First-principles data

* ReS2Se2W, 2D sheet: DFT (LDA) (remark: doubtful) work function φ 4.8 eV
* Al2FeO6Ru in #12: SevenNet-l3i5 (machine-learned potential) V/N 13 Å³ per atom
* AsGaIn3P3 in #38: DFT (r2SCAN) calculated minimum direct band gap 0.830 eV
* Ta2NbMoSe8 in Imm2, +2.4% biaxial strain in the (010) plane: r2SCAN+rVV10 (remark: doubtful) average DOS within approximately ±0.4 eV of the Fermi level 0.557 states/eV per atom
* Ba2LaMn3O7 in #47: PBE+U V/N 15 Å³ per atom
* Al4AsSb3 in I-42m: PBE0@PBE calculated electronic band gap 2.2 eV
* AgCs3O in #194: DFT-PBEsol enthalpy of formation -0.6 eV/atom
* BiFe2O6Ru in #146, at 2.5 GPa: PET-OMat-S (machine-learned potential) (remark: not the ground state) V/N 12 Å³ per atom
* HfO6Sn2Ti in #107, on the lattice of Ge2HfTiO6: DFT (r2SCAN) ⟨d_NN⟩ 1.980 Å, ⟨d_NN⟩ (Sn site, 4-fold coordination) 2.356 Å
* CdHg2S5Zn2 in #44, -1.5% biaxial strain in the (010) plane: PET-MAD-S 1.6 (machine-learned potential) V/N 23 Å³ per atom
* Cu2S4TiZn in #82: DFT (r2SCAN) enthalpy of formation -0.9 eV/atom
* MoSi8VW2 in #10, +1% biaxial strain in the (010) plane: PET-MAD-S 1.6 (machine-learned potential) V/N 13 Å³ per atom
* CdSeTeZn in #156, +2% biaxial strain in the (11-20) plane, other dimensions held: DFT-PBEsol ⟨d_NN⟩ 2.605 Å, distance from cadmium to the closest atom in its first coordination shell 2.656 Å, maximum first-shell Cd–neighbour separation r_max 2.852 Å
* Sr2AlNbO6 in P4/mmm, on the lattice of Sr2ScNbO6: optB86b-vdW calculated electronic band gap 0.7 eV
* Cd4CuGaO6 in P2/m, at 6 GPa: DFT-PBEsol maximum first-shell Ga–neighbour separation r_max 2.022 Å, relative volume change -4.971 %
* Mn3NiWZr9 in #194: DFT-PBE enthalpy of formation -0.1 eV/atom